{"compound": "a single W adatom on one layer of pseudomorphic Mo on Ru(0001)", "method": "transition-state theory on PBEsol with r2SCAN+rVV10's prefactor", "remark": "not checked against measurements; the added element's arrangement is assumed", "rate constant k_hop(25 °C) per path, easiest direction [s⁻¹]": 1e+07, "rate constant k_hop(100 °C) per path, easiest direction [s⁻¹]": 1.2e+08, "rate constant k_hop(250 °C) per path, easiest direction [s⁻¹]": 2e+09, "rate constant k_hop(400 °C) per path, easiest direction [s⁻¹]": 9.4e+09}
{"compound": "reaction H2O2 + Si(OH)(GeH3)(SiH3)2 → H2O + Si(OH)(GeH3)(SiH3)(OSiH3) in aqueous solution", "system": "undissociated molecules at 1 mol/L in pure water, no explicit solvent", "method": "PBE0-D3(BJ)/SMD//B3LYP-D4", "remark": "checked against only a few measurements", "reaction Gibbs energy Δ_rG at 25 °C [kJ mol⁻¹]": -490.8}
{"compound": "Σ5 (310)[001] symmetric tilt GB in CsCl-type NiAl with Cu on Al sites", "system": "3.86 solute atoms per nm²", "method": "r2SCAN meta-GGA", "d_min(Cu-Al) [Å]": 2.36, "d_min(Cu-Ni) [Å]": 2.44, "closest Cu-Cu approach [Å]": 2.86, "Bader partial charge on the Cu solute [e]": -0.44, "increase in normal expansion over the pure, solute-free grain boundary [Å]": -0.10}
{"compound": "amorphous In-Ga-Zn oxide (In:Ga:Zn = 4:2:3)", "system": "In atom (bonded to 6 O at 2.10 to 2.41 Å), defect-free, quenched sample 1", "method": "LAK on r2SCAN geometries", "remark": "such values missed their lab check, which had only other elements; a learned potential made the glass", "¹¹⁵In NQCC (C_Q) [MHz]": -230}
{"compound": "gas-phase reaction SiH3(OEt) → SiH3 + OEt", "method": "a collision-limit estimate on ωB97M-V//PBE0-D3(BJ)", "remark": "not checked against measurements", "upper bound on log10(k∞/s⁻¹) at 200 °C": -31.5, "upper bound on log10(k∞/s⁻¹) at 300 °C": -22.6, "upper bound on log10(k∞/s⁻¹) at 400 °C": -16.4}
{"compound": "the gas-phase dissociation Mo(OMe)4 → Mo(OMe)3 + OCH3", "method": "B2GP-PLYP-D3(BJ)//ωB97X-D3(BJ)", "remark": "not checked against measurements; a ground state's spin is unsure", "bond dissociation energy (BDE) at 0 K [eV]": 3.32}
{"compound": "decomposition of adsorbed Al(N(CH3)2)F2 to adsorbed Al(N(CH3)2)F and an adsorbed fluorine atom on the aluminum-terminated (110) surface of γ-TiAl", "method": "optB88-vdW//rev-vdW-DF2", "remark": "the same calculation in rev-vdW-DF2 missed its lab check", "intrinsic activation energy of the surface step, from the adsorbed reactant [eV]": 0.67, "energy of the activated complex relative to the reactant in the gas phase [eV]": -1.88}
{"compound": "Ti(NH)Br3 adsorbed on N/Ti-terminated TiN(100)", "method": "rev-vdW-DF2", "remark": "this method missed its lab check", "ΔE_f [Ti(s), HBr(g), NH3(g), H2(g) reference] [eV]": -7.47}
{"compound": "gaseous Sn(hmds)2", "system": "name: bis(bis(trimethylsilyl)amido)tin", "method": "ωB97M-V without VV10//ωB97X-D3(BJ)", "remark": "not checked against measurements", "electronic contribution to the mean static polarizability [Å³]": 44.0}
{"compound": "In-Ga-Zn oxide (amorphous, 5:1:6 metal atomic ratio)", "system": "Zn atom (bonded to 4 O; 2.97 Å from the defect) at interstitial H (charge +1; as a hydroxyl; nearest metals Zn at 2.4 Å, Zn at 2.6 Å, In at 2.7 Å, In at 2.9 Å and Zn at 3.0 Å)", "method": "r2SCAN meta-GGA", "remark": "such values missed their lab check; a learned potential made the glass", "QCC C_Q for Zn-67 [MHz]": 31.0, "quadrupolar asymmetry parameter η_Q": 0.29}
{"compound": "polar orthorhombic (Pca21) ZrO2 with Al on 6.25% of the cation sites and W on 3.12% of the cation sites", "system": "stress-free, one quasi-random Zr29Al2WO64 cell, single domain, axis 1 the long one and 3 along the polarization as counted from fluorite", "method": "r2SCAN+rVV10", "e33^clamped-ion [C m⁻²]": 0.57, "internal-strain contribution to the piezoelectric constant e33 [C m⁻²]": -2.86, "clamped-ion elastic stiffness constant c33 [GPa]": 439}
{"compound": "gaseous CFClBrI⁻", "system": "doublet, anion of: bromochlorofluoroiodomethane", "method": "ωB97X-D3(BJ)", "C-F internuclear distance [Å]": 1.349, "C-Cl internuclear distance [Å]": 1.777, "C-Br internuclear distance [Å]": 1.965, "C-I internuclear distance [Å]": 2.741, "Br–C–Cl angle [deg]": 109, "Br–C–F angle [deg]": 108}